First-principles data

compound & theory & remark & result \\
\hline
the reaction CHCHCHCHCC* → CCHCHCHCC* + H* on Mo(111) & harmonic transition-state theory on RPBE//rev-vdW-DF2 & - & log10 of the forward rate constant in s⁻¹ (200 °C) 10.7; log10 of the forward rate constant in s⁻¹ (300 °C) 11.1; log10 of the forward rate constant in s⁻¹ (400 °C) 11.3; log10 of the backward rate constant in s⁻¹ (300 °C, per site at unit coverages) 6.0 \\
Zn(C$_2$H$_5$)$_2$Cl* → Zn(C$_2$H$_5$)$_2$* + Cl* on Ru(0001) & harmonic transition-state theory on optB88-vdW//rev-vdW-DF2 & the same calculation in rev-vdW-DF2 missed its lab check on barriers; a reactant or product has no intact minimum; further bonds break past the saddle & log10 of the forward rate constant in s⁻¹ (200 °C) 11.4; log10 of the forward rate constant in s⁻¹ (300 °C) 11.7; log10 of the forward rate constant in s⁻¹ (400 °C) 11.8 \\